DFT results

[r2SCAN (VASP, four layers)] O_ads on Ir(111) covered with one monolayer of Co (strain = -3%): adsorption energy ΔE_O at θ = 1/4 ML = -3.17 eV, E_ads(O) from 1/4 to 1/2 ML = -2.48 eV, adsorption energy E_ads of the O added between 1/2 and 1 ML = -1.97 eV
[PET-MAD (a learned potential)] O on V(110) under +4.3% strain: adsorption energy ΔE_O at θ = 1/4 ML = -6.39 eV, E_ads(O) from 1/4 to 1/2 ML = -5.94 eV, adsorption energy E_ads of the O added between 1/2 and 1 ML = -5.04 eV, surface-normal vibrational wavenumber of O at 1/4 ML = 510 1/cm
[DFT-r2SCAN] Ir Σ3(112) GB with interstitial H (site 1) and substitutional Si (small-volume site): E_seg per defect = -0.384 eV, excess free volume = 1.02 Å, RA product = 0.8767 fΩ m²
[PET-MAD (a learned potential)] a Σ13(510) grain boundary in Cu with S in hole 1 and its tight atom taken out, in a 2-fold cell: E_seg per defect = -0.771 eV, excess free volume = 0.472 Å